When titanium-site sodium (Na(Ti)) in Ti₂CaO₄ in Cmcm (12.5% Na-doped) is calculated with DFT-HSE06, the density of states within about 0.4 eV of the Fermi level is 0.072 states/eV per atom.